Calculated properties

| Crystal | System | Method | Remark | net Ir loading per cycle at T = 100 °C [atoms/nm²] |
|---|---|---|---|---|
| deposition of iridium on Ir(111) by thermal ALD cycles of Ir(CF3COCHCOCF3)(CO)2/O3 | doses: 10 Pa for 2 s then 100 Pa for 10 s, with 5 s purges, hfac: hexafluoroacetylacetonate | a mean-field microkinetic model on optB88-vdW//rev-vdW-DF2 (worse than guessing on published processes) | this model missed its lab check; the model has no sink for the precursor's carbon, so any that stays limits growth; saturation is unsure, as dense layers rebuild the surface; no growth of Ir, with solid C favoured; that may be false, as this functional puts deposition too far uphill | 0.00 |